| formula | system | method | remark | result |
|---|---|---|---|---|
| α-cristobalite SiO2(101) with 4.9 NH2 per nm² | band of the rock of NH2 bonded to Si (mixed with the Si-N stretch of NH2 bonded to Si; motion of the slab's own bonds; 8 modes per cell) at the reacting site before the step N-H* + HfCl4 → N-HfCl3* + HCl, 1.6 nm² cell | HSE06-D3(BJ) | such values missed their lab check in r2SCAN+rVV10; one of several forms of this termination | harmonic wavenumber (intensity-weighted mean) 916 cm-1 |
| a-InGaZnO (In:Ga:Zn = 3:1:2) | In atom (neighbours O at 2.05, 2.14 and 2.15 Å; H at 1.80 and 2.18 Å; nearest metal Zn at 3.25 Å; 1.8 Å from the defect) at an O vacancy holding two H (charge 0; as two H on metals; the missing O was bonded to 2 In and 1 Ga; nearest metals In at 1.8 Å, Ga at 2.1 Å, In at 2.4 Å, Ga at 3.1 Å and Zn at 3.4 Å) | LAK on r2SCAN geometries | such values missed their lab check, which had only other elements; a learned potential made the glass; includes a lasting rearrangement of the glass | quadrupole coupling C_Q of ¹¹⁵In -230 MHz; field-gradient asymmetry η 0.46 |
| oxygen vacancy near the a-SiO2/a-InGaZnO4 interface | in a-InGaZnO4 1.2 Å from interface 2, at a site bound to 3 In, Fermi energy at the a-InGaZnO4 valence-band edge, against the isolated O2 molecule | HISS | one site in one model; an unsure charge correction; not checked against measurements | formation energy (charge -1) 7.82 eV |
| 3.12 cat.% Al + 3.12 cat.% Sc co-doped tetragonal ZrO2 (P42/nmc) with compensating O vacancies on 1.56% of O sites | zero stress, one Zr30AlScO63 special quasirandom structure (SQS) | DFT (r2SCAN) | the same calculation in r2SCAN+rVV10 missed its lab check | energy relative to the polar Pca21 phase 5.8 meV per formula unit |
| NH3 adsorbed on GaN(0001), with three Cl for every four top Ga atoms | coverage 0.95 per nm², reacted: its N on 1 Ga, Cl came loose from the slab, and in the surface 4 Ga-Cl bonds opened and 1 Ga-Cl bond formed | RPBE-D3//r2SCAN+rVV10 | not checked against measurements; the slab has an unscreened polarization field; other products may be lower | reactive adsorption energy from the gas (negative if exothermic) -1.32 eV |
| reactant complex of the gas-phase ligand exchange Pt(MeCp)(CH3)3 + Al(CH3)3 → Pt(CH3)4 + Al(MeCp)(CH3)2 | total electron spin 0 | r2SCAN-D4//ωB97X-D3(BJ) | not checked against measurements | enthalpy at 298 K relative to the separated reactants -11.9 kJ/mol |
| second transition state in the aqueous cleavage of the Si-N bond of SiF3-N(SiH3)2 (a cluster model of silicon nitride) by HF with H3O⁺ | 3 further explicit waters, etchant at 1 mol/L, its parts already together, associative path; at this point: H transfer | B3LYP-D4/C-PCM | - | Si-N distance (bond to the leaving group) 1.801 Å; magnitude of the imaginary frequency 1033 cm-1 |
| a-InGaZnO (In:Ga:Zn = 3:1:1) | In atom (bonded to 5 O at 2.02 to 2.24 Å), defect-free, melt-quenched sample 1 | HSE06 on r2SCAN geometries | such values missed their lab check, which had only other elements; a learned potential made the glass | quadrupole coupling C_Q of ¹¹⁵In -282 MHz |
| NO(ads) on clean Mo(110) | coverage 0.89 × 10¹⁴ cm⁻², molecular state | r2SCAN+rVV10 | - | shortest bond from adsorbate O to surface Mo 2.05 Å; shortest bond from adsorbate N to surface Mo 1.98 Å; largest change in N-O bond length on adsorption 0.308 Å |
| the reaction hfac* + HI* → Hhfac* + I* on Ru(0001) | Hhfac: hexafluoroacetylacetone (enol), hfac: hexafluoroacetylacetonate | harmonic transition-state theory on optB88-vdW//rev-vdW-DF2 | the same calculation in rev-vdW-DF2 missed its lab check on barriers; a lower minimum lies just before the saddle | log10 of the forward rate constant in s⁻¹ (200 °C, per site at unit coverages) 13.0; log10 of the forward rate constant in s⁻¹ (300 °C, per site at unit coverages) 13.1; log10 of the forward rate constant in s⁻¹ (400 °C, per site at unit coverages) 13.1 |
| unimolecular decomposition of isolated CrF⁺ to Cr and F⁺ | - | ωB97M-V//ωB97X-D3(BJ) | not checked against measurements | dissociation energy at 0 K 14.41 eV |
| amorphous Ga-Zn oxide (Ga:Zn = 2:1) | O atom (bonded to 2 Ga and 1 Zn; 2.73 Å from the defect) at an O vacancy holding two H (charge 0; as two H on metals; the missing O was bonded to 3 Ga; nearest metals Ga at 1.9 Å, Ga at 2.0 Å, Ga at 2.4 Å, Ga at 3.3 Å and Ga at 3.4 Å) | DFT (r2SCAN) | such values missed their lab check; a learned potential made the glass; the sign means little, as η is near 1 | quadrupole coupling C_Q of ¹⁷O -3.40 MHz; field-gradient asymmetry η 0.96 |